Computed values

## Mn4Ga5Al4Si2 (space group P-1, No. 2)
DFT-r2SCAN results
shear modulus: 61 GPa
Young's modulus: 147 GPa

## zinc-blende VN
DFT-r2SCAN results
energy of formation: -1.06 eV per atom
measured: VN (Fm-3m): formation enthalpy = -217.2 kJ/mol (298 K)

## In2B3 (space group Immm, No. 71)
DFT-r2SCAN results
energy of formation: 0.32 eV per atom

## VPd5 (space group C2/m, No. 12), double counting: fixed, bands: pbesol, kelvin: 600
PBEsol+DMFT at 600 K with a fixed double counting, paramagnetic results
paramagnet's gap by DMFT: 0.0 eV
mass enhancement by DMFT: 1.81
electronic heat capacity coefficient γ by DMFT, per formula unit: 34.3 mJ/(mol K²)
paramagnet's largest lasting local moment along one axis by DMFT: 1.40 μB
largest instantaneous local moment along one axis by DMFT: 2.31 μB

## CaMnGe (space group Pnma)
DFT-r2SCAN results
net moment: 0.00 μB per atom

## Mo26Si (space group Im-3m), no spin
DFT-r2SCAN results
density: 10.01 g/cm³
cohesive energy: 5.62 eV/atom
states at Fermi level: 0.508 per eV per atom

## Cu2Co3O5 (space group P-3m1, No. 164)
r²SCAN+U results
bulk modulus: 177 GPa

## TlMg2RuO6 (space group R3, No. 146)
DFT-HSE06 results
energy of formation: -1.57 eV per atom

## Ga5Si (space group Pmma, No. 51)
DFT-r2SCAN results
calculated band gap: 0.00 eV

## TaCoSi2 (space group Cmcm, No. 63)
DFT-r2SCAN results
volume: 12.8 Å³ per atom

## Fe7OsPt8 (space group I4/mmm)
DFT-r2SCAN results
energy of formation: -0.25 eV per atom

## BF3 (space group P41212, No. 92)
r²SCAN+rVV10 results
energy of formation: -3.01 eV per atom

## FrFe2Cl7 (space group Cm)
r²SCAN+U results
density: 3.08 g/cm³
energy above competing phases: 21 meV/atom

## (3 1 0) Mn3GaN surface (space group Pm-3m, No. 221)
DFT-r2SCAN results
work function: 3.97 eV

## NbVO4F2 (space group P21/c, No. 14)
DFT-r2SCAN results
calculated band gap: 2.93 eV

## ZnNiBO4 (space group Pnma, No. 62)
r²SCAN+U results
remark: the magnetic order is undecided
net moment: 0.14 μB per atom

## LaCr3 (space group I4/mmm)
DFT-r2SCAN results
energy of formation: 0.05 eV per atom

## Ho3CrO6 (space group R-3)
r²SCAN+U results
bulk modulus: 169 GPa

## α-quartz SiO2 (space group P3121)
DFT-r2SCAN results
shear modulus: 44 GPa
Young's modulus: 96 GPa
measured: shear modulus = 29.47 GPa (quartz, single crystal, AT-cut plate, thickness-shear mode), Young's modulus = 76 GPa (quartz, single crystal, whisker, tensile along whisker axis)

## Ga3C (space group C2, No. 5)
DFT-r2SCAN results
density: 5.86 g/cm³
energy above competing phases: 116 meV/atom
cohesive energy: 3.92 eV/atom
states at Fermi level: 0.11 per eV per atom

## YGaO2 (space group P21/m)
DFT-r2SCAN results
volume: 15.4 Å³ per atom

## Zr2Zn2Sn (space group Cmmm, No. 65)
DFT-r2SCAN results
volume: 18.8 Å³ per atom

## NaFeMoO5 (space group C2/c)
DFT-r2SCAN results
net moment: 0.00 μB per atom

## Y2Cu2O5 (space group Pnma, No. 62)
r²SCAN+U results
net moment: 0.00 μB per atom